Within r2SCAN+rVV10, a surface Mo atom (bonded to 10 Mo, and to N and Si of the adsorbate; 0.1 Å above the adsorbate-free surface's top heavy atom) beside reacted SiH3(NEt2) (split into C4H11NSi (on Mo) and 2 × H (on Mo)) on bare Mo(110) (coverage 0.89 per nm²) (remark: other products may be lower) is found to have a shortest Mo–Mo bond length of 2.67 Å, a longest Mo-Mo bond distance of 3.19 Å, a substrate–adsorbate bond distance d(Mo–N) of 2.30 Å and a substrate–adsorbate bond distance d(Mo–Si) of 2.71 Å.